{"formula": "Ti-site co-substituted CaTiO3 perovskite (1 Al + 1 Ta, 8-f.u. cell)", "case": "lowest-energy configuration found, zero stress, space group P-1, pseudocubic axes with a ≤ b ≤ c", "xc": "LDA", "remark": "the same calculation in r2SCAN+rVV10 missed its lab check", "soft-mode frequency ω_s in the a direction [cm^-1]": 97, "soft-mode frequency ω_s in the b direction [cm^-1]": 97, "soft-mode frequency along the c axis [cm^-1]": 91, "soft-mode fraction of the ionic dielectric constant along a": 0.27, "fraction of the b-axis ionic permittivity due to the soft mode": 0.15, "proportion of the ionic dielectric response along c arising from the soft phonon": 0.16}
{"formula": "rutile-type TiO2 with 1 substitutional Mg on the Ti sublattice and 1 vacancy on the O sublattice per 8-formula-unit cell", "case": "most stable configuration found, (110)-oriented film coherently strained on IrO2, Cm symmetry, ideal rutile axes with a ≤ b", "xc": "r2SCAN+rVV10", "remark": "this method missed its lab check; functionals disagree on whether it's polar; for one orientation of the dopants; the cell is polar, so this may be a frozen ferroelectric's response; r2SCAN+rVV10 missed a lab check of how strain shifts anatase's soft mode; undoped rutile TiO2 comes out much too soft", "soft-mode frequency ω_s in the a direction [cm^-1]": 34, "soft-mode frequency ω_s in the b direction [cm^-1]": 34, "soft-mode frequency along the c axis [cm^-1]": 151, "soft-mode fraction of the ionic dielectric constant along a": 0.15, "fraction of the b-axis ionic permittivity due to the soft mode": 0.15, "proportion of the ionic dielectric response along c arising from the soft phonon": 0.56}
{"formula": "vacancy-containing SrTiO3 perovskite (1 Ti-site and 2 O-site vacancies in 4 formula units)", "case": "zero-stress geometry in P1, lowest-energy atomic arrangement found, axes chosen so that a_pc ≤ b_pc ≤ c_pc", "xc": "PBEsol", "remark": "the same calculation in r2SCAN+rVV10 missed its lab check; functionals disagree on whether it's polar; the cell is polar, so this may be a frozen ferroelectric's response; omits the quantum motion that keeps real SrTiO3 non-polar", "soft-mode frequency ω_s in the a direction [cm^-1]": 153, "soft-mode frequency ω_s in the b direction [cm^-1]": 163, "soft-mode frequency along the c axis [cm^-1]": 64, "soft-mode fraction of the ionic dielectric constant along a": 0.11, "fraction of the b-axis ionic permittivity due to the soft mode": 0.14, "proportion of the ionic dielectric response along c arising from the soft phonon": 0.25}
{"formula": "perovskite BaTiO3 with 3 Zr for Ti in 8 formula units", "case": "one quasi-random cell, stress-free, space group Cm, pseudocubic axes a ≤ b ≤ c", "xc": "r2SCAN+rVV10", "remark": "this method missed its lab check; the cell is polar, so this may be a frozen ferroelectric's response", "soft-mode frequency ω_s in the a direction [cm^-1]": 148, "soft-mode frequency ω_s in the b direction [cm^-1]": 125, "soft-mode frequency along the c axis [cm^-1]": 125, "soft-mode fraction of the ionic dielectric constant along a": 0.37, "fraction of the b-axis ionic permittivity due to the soft mode": 0.12, "proportion of the ionic dielectric response along c arising from the soft phonon": 0.12}